Simulation summary

We ran r2SCAN+rVV10 on O₂ on hydroxylated wurtzite ZnO (101̄0) with 3.0 on-top OH, 3.0 bridging OH and 3.0 co-adsorbed H₂O molecules per nm² (coverage 0.75 per nm², intact) (remark: not checked against measurements) and found that its E_ads (negative for stable adsorption) is -0.19 eV.
When a vacancy of Ga next to interstitial H in zinc-blende GaAs (F-43m) (charge 0, spin 1, about Cs symmetry, nucleus: As with 4 Ga at 2.45 to 2.47 Å, 4.06 Å from the atom with the most spin, mean of 2 alike) is calculated with PBEsol on HSE06 geometries (remark: the ground state is unsure; not a gapped ground state in this method; the isotropic part lacks core polarization; in a test radical the isotropic part was over 25% off the all-electron value), the A_iso(⁷⁵As) is 7.07 MHz and the ⁷⁵As dipolar hyperfine coupling A_dip (A∥ = A_iso + 2A_dip) is 8.19 MHz.
When a V_O in a stack of (010) m-HfO₂ between Mo(110) electrodes (9.6 Å from the electrode's outer plane at interface 2, in the monoclinic HfO2, at a site bonded to 3 Hf, 9.4×10¹³ per cm²) is calculated with r2SCAN (remark: one site in one model; not checked against measurements), the defect formation energy at the electrode Fermi level, referenced to O₂ molecules is 6.85 eV, the energy to transfer this site's O into an inner interstitial site of the electrode (negative if energetically favourable) is 6.08 eV and the O transfer energy from this site to the nearer interface (negative = favourable) is 1.93 eV.
We ran r2SCAN on Li/Ti co-substituted AlN in the layered hexagonal phase, kept flat, with cation-site fractions of 4.17% and 8.33%, respectively (stress-free, one quasi-random Al42Ti4Li2N48 cell) (remark: not checked against measurements) and found that its energy above the wurtzite phase is 148.1 meV per formula unit.